Computed values

non-crystalline Se50As21Sb16Te13
functional: r2SCAN+rVV10
remark: a learned potential made the glass
static dielectric constant: 22.7

amorphous Si55H31N8O6 at 1.809 g/cm³
functional: DFT-r2SCAN
remark: a learned potential made the glass
static dielectric constant: 7.929

non-crystalline HfO2-Al2O3-SiO2 (23.5 mol% Al2O3 and 19.8 mol% SiO2, balance HfO2)
functional: r2SCAN+rVV10
remark: a learned potential made the glass; this method failed its lab check; its conductivities tend to be low
Allen-Feldman thermal conductivity (600 K): 1.01 W/(m K)

non-crystalline Te56Se27Si17
functional: r2SCAN+rVV10
remark: a learned potential made the glass
density: 4.685 g/cm³
Young's modulus: 16.374 GPa
mean coordination: 2.423
mean bond length: 2.548 Å
formation energy: -0.083 eV/atom

amorphous Hf54Y38Al8 oxynitride with 19% N
functional: r2SCAN+rVV10
remark: a learned potential made the glass
harmonic heat capacity (500 K): 0.372 J/(g K)
harmonic heat capacity (600 K): 0.384 J/(g K)

non-crystalline Si0.3333O0.6667, electrons trapped by the film itself, average over sites
functional: DFT-r2SCAN
remark: the same calculation in HSE06 failed its lab check; a learned potential made the glass
transition level above valence band (0/-1): 6.68 eV
transition level above valence band (-1/-2): 5.88 eV
transition level above valence band (0/-2): 6.28 eV

non-crystalline Bi2O3-PbO-TeO2 (29.6 mol% PbO and 29.6 mol% TeO2, balance Bi2O3)
functional: r2SCAN+rVV10
remark: a learned potential made the glass
density: 7.846 g/cm³
Young's modulus: 33.930 GPa
mean coordination of the cations: 4.750
mean bond length: 2.261 Å
formation energy: -1.243 eV/atom

non-crystalline HfO2-Al2O3-TiO2 (20.5 mol% Al2O3 and 8.4 mol% TiO2, balance HfO2)
functional: r2SCAN+rVV10
remark: a learned potential made the glass
Cahill-Pohl minimum thermal conductivity at 300 K: 1.0 W/(m K)
Cahill-Pohl minimum thermal conductivity at high temperature: 1.2 W/(m K)
longitudinal speed of sound: 5.31 km/s
transverse speed of sound: 2.76 km/s